With r2SCAN, we obtain for a neutral zinc vacancy in ordered Mg$_{0.75}$Zn$_{0.25}$Se [P-43m, cubic] a change of the net moment by a vacancy of 2 μB.
With r2SCAN, we obtain for a neutral S vacancy in CuGeAsS [Pca21] a change of the net moment by a vacancy of 0.00 μB.
Calculations on a neutral oxygen vacancy in 9R-barium ruthenate [R-3m, rhombohedral] with r2SCAN yield a change of the net moment by a vacancy of 0.08 μB.
With r2SCAN, we obtain for a neutral Zn vacancy in KZn4P3 [R-3m] a change of the net moment by a vacancy of 0.00 μB.
Calculations on a neutral oxygen vacancy in CdVO$_{3}$ (cadmium vanadium oxide) [Pnma, orthorhombic] with r2SCAN yield a change of the net moment by a vacancy of 0.00 μB.
With r2SCAN, we obtain for a neutral manganese vacancy in Mn-Pd compound MnPd$_{3}$ [P4/mmm, tetragonal] a change of the net moment by a vacancy of 5.07 μB.
Calculations on a neutral nitrogen vacancy in Li$_{2}$HfN$_{2}$ (lithium hafnium nitride) [P-3m1, trigonal] with r2SCAN yield a change of the net moment by a vacancy of 0.00 μB.
Calculations on a neutral sulfur vacancy in Li$_{2}$Mo$_{3}$S$_{4}$ (lithium molybdenum sulfide) [P1, triclinic] with r2SCAN yield a change of the net moment by a vacancy of 0.00 μB.